Mn2FeAl3 (P4/mmm) was studied in HLE17, where its computed band gap Eg equals 0.00 eV.
Within HISS, trigonal U₂PN₂ (P3̄m1, trigonal) is found to have a computed band gap Eg of 0.00 eV.
A (112̄0) slab of rhombohedral indium oxide (In₂O₃) (R3̄, rhombohedral) (11.1 Å film) was studied in DFT (LDA), where its computed band gap Eg equals 0.96 eV. Experimentally, bulk In2O3 (Ia-3) has an optical gap of 3.7 eV.
tetragonal francium rubidium niobium telluride (Fr₂RbNbTe₄) (I4̄2m, tetragonal) was studied in hybrid DFT (HSE06), where its computed band gap Eg equals 1.93 eV.